Calculated properties

Sc$_{5}$SiS$_{5}$(100) surface (C2/m), film 11.0 angstroms in thickness by HSE (remark: doubtful: it includes the strain energy of another functional's geometry) → surface formation energy 1.55 J/m2
LaPdAg$_{2}$In$_{4}$ (R-3m) by AM05 (remark: doubtful: it includes the strain energy of another functional's geometry) → ΔH$_{f}$ -0.31 eV atom⁻¹
ScHf$_{2}$Si$_{2}$(100) surface (P4/mbm), film 14.0 angstroms in thickness by GGA-PBEsol → calculated band gap 0.00 eV
Sr$_{3}$Rh$_{8}$B$_{6}$ (Fmmm), gallium-on-boron substitution (5-fold site), 1 out of 12 by HISS → average DOS within approximately ±0.4 eV of the Fermi level 0.190 states/eV per atom